Simulation summary

Mo₂Ta (P4/mmm, no. 123), neutral Mo vacancy (V_Mo) (next to 8 Mo), 24 atoms/cell / r2SCAN meta-GGA / mean outward shift of the defect site's first shell of neighbours: -0.018 Å / largest shift of a host atom: 0.030 Å
ordered Mg₀.₅Cd₀.₅S (P3m1, no. 156), Mn incorporated on the Cd sublattice (Mn_Cd) (site 2 of 3), 1 out of 9 / PET-OMat-S (machine-learned potential) / substitution energy: 0.09 eV